DFT results

| Compound | System | Theory | Remark | EB(Hf 4f7/2) (adsorbate-free surface E_vac = 0, calibrated to one experimental line) [eV] |
|---|---|---|---|---|
| amorphous HfO2 surface at a coverage of 6.7 OH per nm² | Hf atom (in C4H13HfN2O; bonded to 2 N and O, and to 2 O of the surface) of the adsorbed product of the step O-Hf(NMe2)3* + H2O → O-Hf(NMe2)2(OH)* + HNMe2 (earlier: Hf(NMe2)4 binds at O-H and loses NMe2 as HNMe2), adsorbate coverage of 0.84 per nm² | r²SCAN ΔSCF on r²SCAN+rVV10 geometries | its lab check passed, but had no case like this; one small patch, and a learned potential made the glass; its calibration, in a metal, may not carry over; the product may have lower forms; less sure for a transition metal in a compound | 20.30 |